{"compound": "Sr2N", "space_group": "No. 166", "method": "DFT-PBE", "lattice constant a [angstrom]": 3.850, "length of lattice vector c [angstrom]": 20.94, "ρ [g/cm3]": 3.509, "average nearest-neighbor distance [angstrom]": 2.611, "minimum atomic pair distance r_min [angstrom]": 2.611, "measured": "a = 3.857, c = 20.696 Å (anti-CdCl2 type, neutron powder diffraction), density = 3.547 g/cm³ (X-ray)"}